Simulation summary

compound	space group	theory	remark	bulk modulus B [GPa]
Ga3AlAs2Sb2	Cmm2	PBEsol	-	59
calcium silicon nitride (CaSiN$_2$)	I$\bar{4}$2d	PBEsol	-	143
Cs2SeCl4Br2	I4/mmm	WC	-	13
In$_3$BP$_4$	P$\bar{4}$m2	GFN1-xTB (tight binding)	-	81
SrMgPd$_2$Zn$_2$	P$\bar{3}$m1	HSE06	-	57
ordered Sc$_{0.5}$In$_{0.5}$N	R$\bar{3}$m	PBEsol	-	196
MgCu$_2$Ga	P4/mmm	SevenNet-l3i5 (machine-learned potential)	doubtful: it relaxed to a cell whose proportions differ from the given one's by over 8%	91
Ni$_2$PdCu$_3$P$_6$	R$\bar{3}$	PBEsol	-	144
Ba$_2$Ga$_4$Te$_3$Se$_5$	Pm	HISS	-	28
Ga$_2$Al$_2$N$_3$As	Cmm2	PBEsol	-	141
CuHg$_2$GaSe$_2$S$_2$	P1	PBEsol	-	65
Sr$_2$FeO$_2$F$_2$	I4/mmm	PBEsol	-	96
BaScPd$_2$Ga$_2$	P$\bar{3}$m1	PET-MAD-S 1.6 (machine-learned potential)	-	64
CaMg2Al2N4	Cm	PBEsol	-	133
CaTiCu$_2$	P4/mmm	MACE-MPA-0 (machine-learned potential)	-	66
Ag$_2$CuSbTe$_4$	I$\bar{4}$2m	PBEsol	-	51
AgMgZn$_4$	P$\bar{6}$	PBEsol	-	74
SrMo$_2$Si$_2$C	P4/mmm	HSE06	-	155
BaSrCa$_4$P$_4$	C2/m	PBEsol	-	43
AlSiS$_3$	C2/m	PET-MAD-S 1.6+D3(BJ) (machine-learned potential)	doubtful: it relaxed to a cell whose proportions differ from the given one's by over 8%	34
Nb$_8$Cr	I4/mmm	PBEsol	-	187
CuHg2BS4	I-4	PET-OMAD-S (machine-learned potential)	-	81
Mg$_2$LaPtGa	I4mm	PET-MAD-S 1.6 (machine-learned potential)	-	72
BeInAlTe$_4$	I$\bar{4}$	MACE-MPA-0 (machine-learned potential)	-	36
LaCoPt$_2$Al$_2$	Cccm	PET-OMat-S (machine-learned potential)	-	133
Zn4SeTe3	P3m1	HSE06	-	50
In$_2$NbVO$_8$	P2	r2SCAN	-	179
ordered Ba$_{0.5}$Ca$_{0.5}$N$_2$	C2	HSE06	-	51
NaMgBi	F$\bar{4}$3m	PBEsol	-	30
Bi$_3$Sb$_2$S	P$\bar{3}$m1	PBEsol	-	61
ordered Mg$_{0.75}$Cd$_{0.25}$O	Pmm2	PBEsol	-	125
HfPdCuGa	F-43m	PBEsol	-	161